Computed values

Ag<sub>3</sub>TaS<sub>4</sub> [P-43m, No. 215]; r2SCAN+rVV10 and r2SCAN; largest thickness-shear coupling k² 0.3 %; maximum effective transverse piezoelectric coefficient e<sub>31</sub>,f 0.05 C/m²; highest figure of merit for piezoelectric energy harvesting 0.05 GPa
AgTi2(PO4)3 [R-3c], holes; HSE06 + spin-orbit coupling; S at carrier concentration 1e+18 cm⁻³ and T = 600 K 770 μV K⁻¹; S at carrier concentration 1e+19 cm⁻³ and T = 600 K 572 μV K⁻¹; S at carrier concentration 1e+20 cm⁻³ and T = 600 K 374 μV K⁻¹; S at carrier concentration 1e+21 cm⁻³ and T = 600 K 184 μV K⁻¹